Computed values

Compound & Symmetry & Case & Method & Remark & Result \\
\hline
Sc$_4$SbP$_2$S & Cmmm & - & LAK & doubtful: it includes the strain energy of another functional's geometry & ΔE$_{mix}$ vs. Cmmm Sc$_4$Sb$_3$S and Cmmm Sc$_4$P$_3$S 68.57 meV per atom \\
A15 Mo$_3$Pt & Pm$\bar{3}$n & tin dopant on a platinum site, site fraction 1/8 & DFT (PBEsol) & - & average DOS within approximately ±0.4 eV of the Fermi level 0.915 states/eV per atom \\